Simulation summary

Pb3Ti2SnO9 [Cm], +3% shear strain between [001] and [010] | DFT-r2SCAN | orientationally averaged effective hole mass (harmonic average) 0.641 m_e | total energy per atom referenced to zero strain 2.970 meV atom⁻¹ | τ 2.427 GPa
příbramite (CuSbSe2) [Pnma], +1.5% biaxial strain in the (001) plane | DFT-PBEsol | orientationally averaged effective hole mass (harmonic average) 1.262 m_e
gallium aluminum phosphide (GaAl5P6) [Cm, no. 8], under uniaxial strain of -0.8% in the [010] direction | DFT-PBEsol | orientationally averaged effective hole mass (harmonic average) 0.314 m_e | total energy per atom referenced to zero strain 0.517 meV atom⁻¹ | σ (uniaxial, tension positive) -1.017 GPa
lanthanum yttrium aluminum oxide (LaYAl2O6) [R32, no. 155], uniaxial [0001] strain of +2.4%, laterally clamped | DFT-PBEsol | orientationally averaged effective hole mass (harmonic average) 1.661 m_e | total energy per atom referenced to zero strain 6.585 meV atom⁻¹ | σ (uniaxial, tension positive) 8.474 GPa
Cs2PdI2F4 [C2/m] | DFT-PBEsol | orientationally averaged effective hole mass (harmonic average) 0.256 m_e
scandium barium tantalum oxide (ScBa2TaO6) [Pmm2, no. 25] | DFT-PBEsol (remark: doubtful) | orientationally averaged effective hole mass (harmonic average) 1.635 m_e
gallium arsenide (GaAs), +1.5% shear, axes [110] and [001] | PBE+D3 (remark: doubtful: the gap is so narrow that the bands may be inverted) | orientationally averaged effective hole mass (harmonic average) 0.049 m_e [experiment: unstrained GaAs (F-43m): hole mass 0.5 m_e (averaged)]
GeSi7C8 [P3m1, no. 156], uniaxial [0001] strain of -2.25%, laterally clamped | DFT-PBE | orientationally averaged effective hole mass (harmonic average) 0.715 m_e | total energy per atom referenced to zero strain 9.200 meV atom⁻¹ | σ (uniaxial, tension positive) -12.32 GPa
indium gallium aluminum oxide (In2GaAlO6) [P-6m2, no. 187], uniaxial [0001] strain of +1.6%, laterally clamped | DFT (LDA) (remark: doubtful) | orientationally averaged effective hole mass (harmonic average) 1.921 m_e
fresnoite (Ba2TiSi2O8), (001) in-plane biaxial strain of +4.5%, no out-of-plane cell relaxation | DFT-r2SCAN | orientationally averaged effective hole mass (harmonic average) 2.986 m_e | total energy per atom referenced to zero strain 47.59 meV atom⁻¹ | mean in-plane stress (negative in compression) 10.93 GPa
magnesium gallium vanadium phosphide (Mg2GaVP4) [I-4, no. 82] | r2SCAN+D3(BJ)-ATM (remark: doubtful: the gap is so narrow that the bands may be inverted) | orientationally averaged effective hole mass (harmonic average) 0.488 m_e
gallium aluminum antimonide (GaAl4Sb5) [Cm, no. 8], ε_biax = +1.2% in the (100) plane | DFT-PBE | orientationally averaged effective hole mass (harmonic average) 0.119 m_e | total energy per atom referenced to zero strain 2.669 meV atom⁻¹ | mean in-plane stress (negative in compression) 1.170 GPa
gallium chloride (Ga4Cl7) [R-3m, no. 166] | DFT-PBEsol | orientationally averaged effective hole mass (harmonic average) 2.610 m_e
lanthanum lutetium oxide (La5LuO9) [P3m1, no. 156] | DFT-PBE (remark: doubtful) | orientationally averaged effective hole mass (harmonic average) 5.157 m_e
2H-ZnSe, ε_biax = -0.75% in the (0001) plane | DFT (LDA) | orientationally averaged effective hole mass (harmonic average) 0.235 m_e [experiment: unstrained ZnSe (zincblende, F-43m): hole mass 0.6 m_e (300 K)]
scandium indium aluminum oxide (ScInAl2O6) [R3, no. 146] | DFT-PBEsol | orientationally averaged effective hole mass (harmonic average) 2.017 m_e
lead hafnium titanium oxide (Pb2HfTiO6) [P4/mmm, no. 123] | DFT-PBE (remark: doubtful) | orientationally averaged effective hole mass (harmonic average) 0.447 m_e
SnSiGeO6 [P1], +2.4% biaxial strain in the (010) plane, other dimensions held | DFT-PBEsol (remark: doubtful) | orientationally averaged effective hole mass (harmonic average) 4.243 m_e
W2Mo2STe7 [Pm, no. 6], uniaxial [100] strain of +2%, laterally clamped | DFT-r2SCAN | orientationally averaged effective hole mass (harmonic average) 1.621 m_e
ZrPtS2Se2, sheet, +0.75% uniaxial strain in its plane, at right angles to a shortest lattice vector | DFT-PBE | orientationally averaged effective hole mass (harmonic average) 0.350 m_e | total energy per atom referenced to zero strain 0.323 meV atom⁻¹ | 2D uniaxial stress σ (positive in tension) 0.405 N/m
magnesium tin sulfide (MgSnS2), nanosheet, +1% uniaxial strain along the shortest lattice vector | DFT (LDA) | orientationally averaged effective hole mass (harmonic average) 1.277 m_e | total energy per atom referenced to zero strain 0.310 meV atom⁻¹ | 2D uniaxial stress σ (positive in tension) 0.286 N/m
Ti2GeO6 [C222, no. 21] | revPBE | orientationally averaged effective hole mass (harmonic average) 2.342 m_e
alpha-SnSe [Pnma], +1.2% biaxial strain in the (100) plane | DFT (LDA) | orientationally averaged effective hole mass (harmonic average) 0.227 m_e | total energy per atom referenced to zero strain 2.068 meV atom⁻¹ | mean in-plane stress (negative in compression) 1.055 GPa [experiment: unstrained SnSe (orthorhombic, distorted NaCl, Pnma): hole mass 0.15 m_e]
pyrochlore Sc2Si2O7 [Fd-3m, no. 227], pressurized to 6 GPa | DFT-r2SCAN | orientationally averaged effective hole mass (harmonic average) 1.395 m_e